Simulation summary

* Ti$_4$N$_3$(100) slab (I4/mmm, #139), 6.3-Å-thick slab: HSE06 work function 2.7 eV
* Zr$_2$Nb$_2$C$_3$(11$\bar{2}$0) slab (R$\bar{3}$m, #166), 8.0-Å-thick slab: HSE06 work function 3.2 eV
* Ti$_3$NbFe$_2$(110) slab (P4/mmm, #123), 4.1-Å-thick slab: r2SCAN work function 4.1 eV
* SrRh2Sn2 (I4/mmm), (101) surface, 12.3 Å film: r2SCAN work function 4.2 eV
* CaPd$_2$InGa, thin (100)-oriented layer, ≈9-Å-thick layer, indices in the ordered crystal's lattice basis: PBEsol work function 3.9 eV
* SrPdIn(001) slab (Pnma, #62), 16.9-Å-thick slab: HSE06 work function 2.6 eV
* RhNi3Al4 (P4/mmm), (110) surface, 10.2 Å film: r2SCAN+rVV10 work function 4.9 eV
* Ca$_5$Pt$_2$(001) slab (C2/c, #15), 7.5-Å-thick slab: r2SCAN+SOC work function 2.8 eV
* SrCoSi(100) slab (P4/nmm, #129), 7.7-Å-thick slab: HSEsol work function 3.3 eV
* Ca5LaN4 (C2/m), (100) surface, 15.2 Å film: r2SCAN work function 3.1 eV
* Zr$_3$Fe(110) slab (P4/mmm, #123), 6.8-Å-thick slab: HSE06 (remark: doubtful) work function 3.9 eV
* HfAuIn(11$\bar{2}$0) slab (P$\bar{6}$m2, #187), 9.3-Å-thick slab: r2SCAN work function 4.5 eV
* Y$_3$Te$_2$S$_2$(001) slab (C2/m, #12), 7.2-Å-thick slab: r2SCAN+rVV10 work function 4.1 eV
* CsF$_2$(001) slab (I4/mmm, #139), 17.8-Å-thick slab: r2SCAN work function 7.2 eV
* MoAl, thin (100)-oriented layer, t ≈ 8 Å, outermost Al atoms replaced with Pt: v2-sregTM work function 4.1 eV
* florenskyite (TiFeP), (001)-oriented surface, 13.4-Å-thick slab: PBEsol work function 3.8 eV
* Pd$_3$AuSn, thin (001)-oriented layer, slab thickness of about 9 Å, indexed in the ordered cell, Sn atoms nearest the surface replaced with Sb: r2SCAN work function 4.9 eV
* ZrCu$_3$(0001) slab (P6$_3$/mmc, #194), 8.4-Å-thick slab: GAM work function 4.0 eV
* Sc$_4$GaC$_2$Bi(11$\bar{2}$0) slab (P$\bar{6}$m2, #187), 8.4-Å-thick slab: LDA work function 3.2 eV
* Sc$_5$Pt$_4$Ga(110) slab (P4/mmm, #123), 4.6-Å-thick slab: r2SCAN work function 3.7 eV
* Ti$_2$NbPd$_8$(001) slab (C2/m, #12), 18.0-Å-thick slab: r2SCAN+D3(BJ)-ATM work function 4.0 eV
* MgYAl$_4$, thin (100)-oriented layer, ~9 Å thick ({11-20} of the parent hexagonal lattice), outermost Mg replaced by Zn: HSEsol work function 4.1 eV
* CuGe2As3 (Imm2), (010) surface, 11.8 Å film: PBEsol work function 4.7 eV
* Nb$_4$W$_3$Mo$_4$, thin (110)-oriented layer, slab thickness of about 9 Å, indexed in the ordered cell, W atoms nearest the surface replaced with Ta: PBEsol work function 4.3 eV